| compound | space group | method | energy of mixing from HfTiGe2O8 and HfZrGe2O8 in the Imm2 structure [meV/atom] |
|---|---|---|---|
| TiZrHf2Ge4O16 | Pmm2 | HSE | 5.916 |